DFT results

crystal & symmetry & case & theory & result \\
\hline
Sr$_{4}$CdInSi$_{2}$ & Pmm2 & 2 + 2 superlattice & LDA & calculated band gap 0.00 eV \\
MgTaPtAu & P4mm & 1 + 1 superlattice & r2SCAN & calculated band gap 0.00 eV \\
NbNi$_{2}$ & Fd-3m & - & PBEsol & volume 12.5 Å³ per atom \\
TaWS$_{4}$ & R3m & 1 + 1 superlattice & LDA & formation energy -1.29 eV per atom \\